{"formula": "NbW₂", "sg": "I4/mmm", "case": "Va_{W}⁰, 27-atom simulation cell", "xc": "vdW-DF2", "density of states within about 0.4 eV of the Fermi level [states/eV per atom]": 0.604}